Calculated properties

PBEsol+D3(BJ) predicts that a neutral Li-on-Sb antisite in NaLi2Sb [Fm-3m] (32-atom cell) (remark: doubtful: the moment doesn't fit the electron count, so bands are partly filled on this k-mesh) has a net μ_spin per cell of 0.839 μB and a largest atomic spin magnetic moment of 0.190 μB.

r2SCAN+rVV10 gives the neutral point defect O_i in ferrous pseudobrookite (iron dititanate) (periodic cell with 48 atoms) a net μ_spin per cell of 26 μB and a largest atomic spin magnetic moment of 3.793 μB.

TASK gives the point defect Te_I in a sheet of InPbClI2 (25% Te doping) (remark: doubtful) a net μ_spin per cell of 1 μB.

r2SCAN+rVV10 gives Bi substituting for Si in MgCu2SiSe4 [Pmn21] (1 in 4) a net μ_spin per cell of 0.950 μB and a largest atomic spin magnetic moment of 0.110 μB.

GGA-PBEsol predicts that Cd substituting for Ga in MgGaAlO4 [C2/m] (1 in 6) has a net μ_spin per cell of 1 μB and a largest atomic spin magnetic moment of 0.222 μB.

rev-vdW-DF2 predicts that the point defect Re_Pt in 1T-platinum disulfide [P-3m1] (1 of 9 replaced) has a net μ_spin per cell of 2.967 μB and a largest atomic spin magnetic moment of 1.839 μB.

GGA-PBEsol predicts that Sr substituting for Tb in Ba3Tb2O5Cl2 [I4/mmm] (1 in 4) has a net μ_spin per cell of 19 μB and a largest atomic spin magnetic moment of 6.050 μB.

HLE16 gives the point defect Cu_Zn (site 1 of 2) in tetragonal CdZn4O5 [I-4m2] (1 of 20 replaced) a net μ_spin per cell of 0.988 μB and a largest atomic spin magnetic moment of 0.471 μB.

vdW-DF-C09 predicts that the point defect Ag_Ca (site 1 of 3) in calcium metasilicate-walstromite (1 of 6 replaced) has a net μ_spin per cell of 1 μB and a largest atomic spin magnetic moment of 0.464 μB.

GGA-PBEsol predicts that a neutral Hf vacancy in HfZr3O8 [I-42m] (48-atom cell) has a net μ_spin per cell of 4 μB and a largest atomic spin magnetic moment of 0.585 μB.

r²SCAN predicts that Mo substituting for Pd (site 3 of 3) in vysotskite (PdS) [P42/m] (1 in 16) has a net μ_spin per cell of 3.926 μB and a largest atomic spin magnetic moment of 2.437 μB.

GGA-PBEsol predicts that a neutral In vacancy in ScInAl2N4 [P3m1] (32-atom cell) has a net μ_spin per cell of 2.996 μB and a largest atomic spin magnetic moment of 0.488 μB.

optB88-vdW predicts that the neutral point defect V_I (site 3 of 4) in triclinic tellurium tetraiodide (TeI4) [P-1] (periodic cell with 30 atoms) has a net μ_spin per cell of 1 μB and a largest atomic spin magnetic moment of 0.392 μB.

GGA-PBEsol gives the point defect Nb_Si in cubic strontium metasilicate (SrSiO3) [Pm-3m] (7.14% Nb doping) a net μ_spin per cell of 1 μB and a largest atomic spin magnetic moment of 0.499 μB.

GGA-PBEsol predicts that the point defect Sb_Se (next to 3 Cd and 1 Hg) in monoclinic Cd3HgSe2Te2 [Pm] (1 of 8 replaced) (remark: doubtful: the moment doesn't fit the electron count, so bands are partly filled on this k-mesh) has a net μ_spin per cell of 0.549 μB and a largest atomic spin magnetic moment of 0.105 μB.

HSE06+D3(BJ) gives Nb substituting for W (next to 6 Se) in W3MoS2Se6 [Cm] (1 in 6) (remark: doubtful) a net μ_spin per cell of 0.251 μB and a largest atomic spin magnetic moment of 0.094 μB.